Computed values

Ac2PmCs3Te6 [No. 12] by r2SCAN+rVV10 shifted to the HSE06 gap (remark: 4f levels left out) => calculated optical absorption onset relative to E_g 0.45 eV, photon energy hν at the 10 per micron onset of direct absorption 2.89 eV, 589 nm absorption coefficient due to k-conserving transitions 0.00 per μm, ideal solar cell efficiency for a 0.5 μm thick absorber with direct absorption only 6.5 %
Ru5Nb2B2Sb [No. 127], 121Sb Mössbauer parameters by r2SCAN meta-GGA => chemical isomer shift of antimony with respect to InSb 3.81 mm/s, nuclear quadrupole coupling constant of antimony -6.47 mm/s, V_zz at the Sb nucleus 14.7 ×10²¹ V/m², electric field gradient asymmetry η at the antimony nucleus 0.00